* Ni$_{9}$Fe$_{2}$Mn [P4/mmm, tetragonal], (001) plane strained biaxially by +0.8%: MEAM (force field) atomic volume 11 A^3/atom
* GeSiO4 [Cmmm], +1% uniaxial strain along [100]: GW (G0W0@PBE) calculated VBM–CBM gap 5.0 eV
* BiInAg [Imm2, orthorhombic], under uniaxial strain of -1% in the [010] direction: r²SCAN (remark: doubtful) E$_{strain}$ 0.214 meV/atom
* Sr [P6$_{3}$/mmc, hexagonal]: revTPSS calculated VBM–CBM gap 0.0 eV; vs expt.: Sr (fcc, Fm-3m): band gap 0 eV (a metal, no gap)
* zinc-blende InP [F-43m], +2% biaxial strain in the (001) plane, other dimensions held: GW (G0W0@PBE) calculated min. direct gap 0.571 eV; vs expt.: unstrained InP (zincblende, F-43m): band gap 1.34 eV (300 K)
* VW2NbS8 [Pmm2]: GGA-PBE (remark: doubtful) largest single-site spin moment (m$_{max}$) 1.109 Bohr magnetons
* Mg3As2 [Pn-3m], +1.6% biaxial strain in the (001) plane: GGA-PBEsol (remark: without LO-TO splitting) highest-frequency Γ mode without LO–TO splitting 356 cm^-1
* VWO5 [I4mm], on the lattice of IrWO5: GGA-PBE electronic density of states near the Fermi level (within about 0.2 eV) 0.359 states/eV per atom